Task: estimate the r2SCAN result for AuCu3-type ScIn₃ (biaxially strained by -0.5% in the (111) plane).
Answer: elastic strain energy 0.459 meV/atom and avg. in-plane stress (+ = tension) -0.583 GPa

Task: estimate the CHGNet 0.3.0 (machine-learned potential) result for ordered Sn₀.₅Ge₀.₅O₂ in Cmmm (under uniaxial strain of +1.5% in the [100] direction, other dimensions fixed).
Answer: elastic strain energy 2.920 meV/atom and uniaxial stress (+ tensile, − compressive) 5.050 GPa

Task: estimate the GFN1-xTB (tight binding) result for a sheet of Pt3TeS2Se3 (-2% biaxial strain in its plane).
Answer: elastic strain energy 6.483 meV/atom and mean normal membrane stress (tension positive) -1.330 N/m

Task: estimate the MACE-MPA-0 (machine-learned potential) result for Li₃FeN₂ in Ibam (+3.6% [001]/[100] shear strain).
Answer: elastic strain energy 1.708 meV/atom and shear stress σ_s 1.624 GPa

Q: What does rev-vdW-DF2 give for h-BN in P63/mmc (+1.6% uniaxial strain along [1-100])?
A: The elastic strain energy is 5.731 meV/atom and the uniaxial stress (+ tensile, − compressive) is 13.04 GPa.

Task: estimate the PET-OMAD-S (machine-learned potential) result for Pt3NiAl4 in R3 (-0.5% biaxial strain in the (0001) plane).
Answer: elastic strain energy 0.623 meV/atom and avg. in-plane stress (+ = tension) -1.444 GPa

Task: estimate the SevenNet-0 (machine-learned potential) result for GdCu₅ in P6/mmm (ε_[112̄0] = +1%, uniaxial).
Answer: elastic strain energy 0.418 meV/atom and uniaxial stress (+ tensile, − compressive) 0.883 GPa

Task: estimate the GFN1-xTB (tight binding) result for cooperite (PtS) (biaxially strained by -0.75% in the (001) plane) (remark: doubtful: it relaxed to a cell whose proportions differ from the given one's by over 8%).
Answer: elastic strain energy 0.562 meV/atom and avg. in-plane stress (+ = tension) -0.647 GPa

Q: What does PBE+SOC give for SiGe in Amm2 (+2.4% biaxial strain in the (100) plane)?
A: The elastic strain energy is 13.13 meV/atom and the avg. in-plane stress (+ = tension) is 3.854 GPa.

Q: What does vdW-DF-cx give for InGaZnO₄ in R3m (biaxially strained by +2.4% in the (0001) plane)?
A: The elastic strain energy is 10.01 meV/atom and the avg. in-plane stress (+ = tension) is 5.276 GPa.

Task: estimate the PET-MAD-S 1.6 (machine-learned potential) result for β-Ge₃N₄ (ε_[0001] = +1%, uniaxial).
Answer: elastic strain energy 1.252 meV/atom and uniaxial stress (+ tensile, − compressive) 3.357 GPa

Q: What does PBEsol give for K₂BiCPO₇ in P2₁/m (under uniaxial strain of +4.5% in the [100] direction, other dimensions fixed)?
A: The elastic strain energy is 4.073 meV/atom and the uniaxial stress (+ tensile, − compressive) is 2.011 GPa.

Q: What does PET-OMat-S (machine-learned potential) give for wolframite-type FeWO₄ (ε_[001] = +1%, uniaxial)?
A: The elastic strain energy is 0.662 meV/atom and the uniaxial stress (+ tensile, − compressive) is 1.774 GPa.

Q: What does bond-order (force field) give for CdZnTe2 in P-4m2 (-1% biaxial strain in the (001) plane)?
A: The elastic strain energy is 0.942 meV/atom and the avg. in-plane stress (+ = tension) is -0.495 GPa.

Task: estimate the PBEsol result for SnZnSi₂O₆ in C2/c ((100) plane strained biaxially by +2.25%, remaining dimensions unchanged).
Answer: elastic strain energy 5.774 meV/atom and avg. in-plane stress (+ = tension) 3.278 GPa

Task: estimate the PET-MAD-S 1.6 (machine-learned potential) result for Ag₁₁CuSn₄ in Pmm2 (biaxially strained by +1.2% in the (001) plane).
Answer: elastic strain energy 1.466 meV/atom and avg. in-plane stress (+ = tension) 1.031 GPa